DFT results

Compound & Space group & Method & E$_f$ [eV atom⁻¹] \\
\hline
CaScAu$_4$Al$_2$ & R$\bar{3}$m & DFT (r2SCAN) & -0.67 \\
BaAlRuO6 & P312 & DFT (r2SCAN) & -2.04 \\
Ti$_3$Cu$_4$Sn$_4$ & Immm & DFT (r2SCAN) & -0.07 \\
Sr$_3$ZnRu$_2$O$_9$ & P$\bar{3}$m1 & DFT (r2SCAN) & -2.13 \\
In$_2$CrF$_4$ & I4/mmm & r²SCAN+U & -2.10 \\
CsBa2At5 & Immm & r²SCAN+rVV10 & -1.73 \\
Ta5WMo6 & Immm & DFT (r2SCAN) & -0.19 \\
Fr4ZnAs2 & R-3m & r²SCAN+rVV10 & -0.54 \\
La3AgN & Pnma, no. 62 & r²SCAN+rVV10 & -0.77 \\
C12H11IO & P-1 & r²SCAN+rVV10 & -0.04 \\
La2NiIr3Sb4 & P-4m2 & DFT (r2SCAN) & -0.75 \\
H1 Na1 O4 Si1 Zn1 & P212121 & DFT (r2SCAN) & -2.16 \\
Nb$_4$AuB$_2$S & P$\bar{6}$m2 & DFT (r2SCAN) & -0.70 \\
CuUBr$_6$ & C2 & r²SCAN+U+rVV10 & -1.21 \\
Rh2FeGe & P4/mmm & DFT (r2SCAN) & -0.34 \\
Ni3Sn2As2 & R-3m & DFT (r2SCAN) & -0.14 \\
ScSbO$_4$ & C2/c & DFT (r2SCAN) & -2.49 \\
Tl$_2$AgPu$_3$O$_{12}$ & R$\bar{3}$m & r²SCAN+U & -1.84 \\
RbK(BF4)2 & R-3m & DFT (r2SCAN) & -3.25 \\
Mn(VO)$_2$(PO$_4$)$_2$·4H$_2$O & I4/m & r²SCAN+U & -1.88 \\
C$_{30}$H$_{24}$O$_4$P$_2$ & P$\bar{1}$ & r²SCAN+rVV10 & -0.16 \\
Fe$_3$(SO$_4$)$_4$·14H$_2$O & P$\bar{1}$ & r²SCAN+U+rVV10 & -1.28 \\
SbOF3 & P-1 & r²SCAN+rVV10 & -2.15 \\
Mg4AgAu3 & R-3m & DFT (r2SCAN) & -0.52 \\